r2SCAN meta-GGA run on La2Pd6BSb in R-3m finished: interband part of Im ε(ω) at a photon energy of 3 eV = 10, interband part of Im ε(ω) at a photon energy of 5 eV = 8.5
r2SCAN meta-GGA run on Mg3Pd4Zn4 in No. 139 finished: interband part of Im ε(ω) at a photon energy of 3 eV = 6.3, interband part of Im ε(ω) at a photon energy of 5 eV = 4.8
r2SCAN meta-GGA run on LaNi5P3 in No. 63 finished: interband part of Im ε(ω) at a photon energy of 3 eV = 9.8, interband part of Im ε(ω) at a photon energy of 5 eV = 7.6
r2SCAN meta-GGA run on Sc3GeSe2 in No. 71 finished: interband part of Im ε(ω) at a photon energy of 3 eV = 9.8, interband part of Im ε(ω) at a photon energy of 5 eV = 6.3
r2SCAN meta-GGA run on La2Pd4CuSn3 in No. 115 finished: interband part of Im ε(ω) at a photon energy of 0.5 eV = 84, interband part of Im ε(ω) at a photon energy of 0.75 eV = 37, interband part of Im ε(ω) at a photon energy of 1 eV = 23, interband part of Im ε(ω) at a photon energy of 1.25 eV = 18, interband part of Im ε(ω) at a photon energy of 1.5 eV = 14, interband part of Im ε(ω) at a photon energy of 2 eV = 13
r2SCAN meta-GGA run on Ta5Mo3 in No. 12 finished: interband part of Im ε(ω) at a photon energy of 3 eV = 22, interband part of Im ε(ω) at a photon energy of 5 eV = 17
r2SCAN meta-GGA run on Zr2RhB6 in No. 55 finished: interband part of Im ε(ω) at a photon energy of 0.5 eV = 86, interband part of Im ε(ω) at a photon energy of 0.75 eV = 51, interband part of Im ε(ω) at a photon energy of 1 eV = 39, interband part of Im ε(ω) at a photon energy of 1.25 eV = 28, interband part of Im ε(ω) at a photon energy of 1.5 eV = 21, interband part of Im ε(ω) at a photon energy of 2 eV = 17
r2SCAN meta-GGA run on Mg4HfIn5 in No. 123 finished: interband part of Im ε(ω) at a photon energy of 0.5 eV = 112, interband part of Im ε(ω) at a photon energy of 0.75 eV = 72, interband part of Im ε(ω) at a photon energy of 1 eV = 58, interband part of Im ε(ω) at a photon energy of 1.25 eV = 44, interband part of Im ε(ω) at a photon energy of 1.5 eV = 32, interband part of Im ε(ω) at a photon energy of 2 eV = 24